According to r2SCAN, amorphous Hf₀.₅Ti₀.₃₃W₀.₁₇O₂.₁₇ (remark: a learned potential made the glass) has a static dielectric constant of 19.7.